W2Au10ZnPd3 (Amm2); TM (remark: doubtful: it includes the strain energy of another functional's geometry); alloy formation enthalpy from the Fmmm parent compounds WAu5Pd2 and WAu5Zn2: -9.301 meV/atom